Within hybrid DFT (HSE06), a (001) film of TiTa2W8 (about 14 Å thick (on the ordered crystal's own axes)) is found to have a work function of 3.9 eV.
A sheet of Hf2TiTe6 (C2/m) (2 layers) was studied in r2SCAN+D3(BJ), where its work function equals 4.9 eV.
The (110) surface of PtAu4Cu5 (P4/mmm) (7.9 Å film) was studied in DFT (PBEsol), where its work function equals 5.1 eV.
a (010)-oriented CuGeSiP3 surface (Cm) (t_film = 5.6 Å) was studied in DFT (r2SCAN), where its work function equals 5.4 eV.
a (10-10)-oriented Mg3Sc3Pd2Au surface (P-62m) (t_film = 12.4 Å) was studied in HSE12, where its work function equals 3.5 eV.
a (100)-oriented RhGaO4 surface (I41md) (t_film = 9.5 Å) was studied in DFT (r2SCAN), where its work function equals 7.2 eV.
a (0001)-oriented CrRh3 surface (P63/mmc) (t_film = 4.2 Å) was studied in DFT (r2SCAN) (remark: doubtful), where its work function equals 4.9 eV.
The (001) surface of LuPtAl (Pnma) (11.5 Å film) was studied in HSEsol+SOC, where its work function equals 3.5 eV.
Within HISS, a film with its surfaces parallel to the (010) planes of PtCoGe (thickness ≈ 9 Å, indices referred to the ordered cell, Ir substituted for the outermost Co) is found to have a work function of 5.1 eV.
Within mTASK, a (110) film of Zr3Se (about 8 Å thick, with Hf for the outermost Zr) is found to have a work function of 2.5 eV.
a (311)-oriented VPt3 surface (Pm-3m) (t_film = 5.8 Å) was studied in DFT (PBEsol), where its work function equals 5.0 eV.
a (110)-oriented FePdNi4 surface (C2/m) (t_film = 9.6 Å) was studied in hybrid DFT (HSE06) (remark: doubtful: the cells may be in different spin or electronic states, so their differences needn't come from the stated change), where its work function equals 4.3 eV.
The (110) surface of ScZr4N5 (I4/m) (10.1 Å film) was studied in hybrid DFT (HSE06), where its work function equals 2.2 eV.
a (100)-oriented Y6In5Ga surface (Cmmm) (t_film = 7.8 Å) was studied in DFT (PBEsol), where its work function equals 3.8 eV.
Within DFT (r2SCAN), a (11-20)-oriented BaGdO2 surface (R-3m) (t_film = 7.1 Å) is found to have a work function of 2.4 eV.
A two-dimensional crystal of FeTa2S6 (C2/m) (number of layers: 1) was studied in SCAN+rVV10 (remark: doubtful), where its work function equals 5.6 eV.